Calculated properties

Q: What does r²SCAN give for ordered Si0.5Ge0.125Sn0.375 [Cm]?
A: The volume is 25.5 Å³ per atom.

Q: What does PBE give for Ge2Si2Ti3V [Pmmm] (under 8 GPa)?
A: The longest distance from Ti to its first shell of neighbours is 2.880 Å and the change in volume is -5.732 %.

Q: What does LDA give for Nb2S5 [Pmmn]?
A: The formation energy is -0.73 eV per atom.

Q: What does PBEsol give for AsB3NP [P3m1] (remark: without LO-TO splitting)?
A: The highest zone-center phonon frequency is 980 cm⁻¹.

Task: estimate the WC result for Bi2Cu4LiP [P4/mmm].
Answer: volume 20.6 Å³ per atom

Q: What does MACE-MPA-0 (machine-learned potential) give for Sr2HfTiO6 [I4/m]?
A: The volume is 13.1 Å³ per atom.

Q: What does PBEsol give for B2Co3Y [P6/mmm]?
A: The computed band gap is 0.00 eV.
Experimentally, it has a band gap of 0 eV (a metal, no gap).

Q: What does PBEsol+D3 give for ordered Mg0.25Zn0.75O [Pm]?
A: The hole mass (harmonic mean over directions) is 0.643 m_e.

Q: What does r²SCAN give for C15 CaPd2 [Fd-3m]?
A: The Poisson's ratio (Hill average) is 0.331, the longitudinal speed of sound in a polycrystal is 4.616 km/s, the transverse speed of sound in a polycrystal is 2.323 km/s and the elastic Debye temperature is 291.2 K.

Q: What does PBE+D3(BJ) give for ordered W0.5Mo0.5S1.25Te0.75 [Cm] ((010) in-plane biaxial strain of -1.5%)?
A: The hole mass (harmonic mean over directions) is 1.215 m_e, the energy relative to the unstrained cell is 4.062 meV/atom and the mean in-plane stress, positive in tension is -2.020 GPa.

Q: What does PBEsol give for As2B3GaN2 [R3m]?
A: The lattice constant a is 3.174 Å, the lattice constant c is 30.93 Å, the density is 5.171 g/cm³ and the mean distance to the nearest neighbour is 1.750 Å.

Task: estimate the LDA result for BiSbSeTe2 [P2_1/m].
Answer: formation energy -0.22 eV per atom

Task: estimate the PBE result for AlGa5P6 [Cm] ((001) in-plane biaxial strain of -2%).
Answer: computed smallest direct gap 1.911 eV

Task: estimate the r²SCAN+D4 result for ordered AlTe0.5Se0.25S0.25 [P3m1] (under 8 GPa) (remark: without LO-TO splitting).
Answer: highest zone-center phonon frequency 509 cm⁻¹

Task: estimate the r²SCAN result for H2HfO6Te [R-3].
Answer: lattice constant a 4.638 Å, lattice constant c 14.50 Å, density 7.452 g/cm³ and mean distance to the nearest neighbour 1.559 Å

Task: estimate the GLLB-SC result for rutile tin dioxide (under 8 GPa).
Answer: mean electron effective mass 0.26 electron masses
In the lab, SnO2 (P42/mnm) at ambient pressure shows an electron mass of 0.3 m_e (density-of-states).